Computed values

[HSE06 on r²SCAN geometries] a-InGaZnO4 (low density, 4.75 g/cc), Ga atom (bonded to 4 O; 3.33 Å from the defect) at an O vacancy (charge +2; the missing O was bonded to 1 In, 1 Ga and 1 Zn; nearest metals Zn at 2.0 Å, In at 2.3 Å, Ga at 2.9 Å, Zn at 3.2 Å and Ga at 3.3 Å) (remark: such values missed their lab check; a learned potential made the glass): ⁷¹Ga quadrupolar coupling constant C_Q = 14.2 MHz
[DFT (r2SCAN)] non-crystalline Ga2O3, Ga atom (bonded to 5 O; 3.81 Å from the defect) at interstitial H (charge -1; as H on metal; nearest metals Ga at 1.6 Å, Ga at 2.3 Å, Ga at 2.6 Å, Ga at 2.7 Å and Ga at 3.1 Å) (remark: such values missed their lab check; a learned potential made the glass; usually not the lowest form at this charge; includes a lasting rearrangement of the glass): ⁷¹Ga quadrupolar coupling constant C_Q = -18.4 MHz, EFG tensor asymmetry = 0.41
[HSE06 on r²SCAN geometries] a-InGaZnO (In:Ga:Zn = 1:3:2), Ga atom (bonded to 4 O; 3.29 Å from the defect) at an O vacancy holding one H (charge -1; as H on metal; the missing O was bonded to 2 In and 1 Ga; nearest metals Ga at 1.8 Å, In at 1.8 Å, In at 2.0 Å, Ga at 3.2 Å and Ga at 3.2 Å) (remark: such values missed their lab check; a learned potential made the glass; it may ionize in a larger cell; metals trap two of the electrons, and in HSE06 such forms are almost never as stable as charge +1): ⁷¹Ga quadrupolar coupling constant C_Q = 23.4 MHz
[r²SCAN with semicore states] a-InGaZnO (In:Ga:Zn = 2:1:1), Ga atom (bonded to 4 O at 1.81 to 1.88 Å), undefected host, quenched structure no. 2 (remark: such values missed their lab check; a learned potential made the glass; the sign means little, as η is near 1): ⁷¹Ga quadrupolar coupling constant C_Q = -16.4 MHz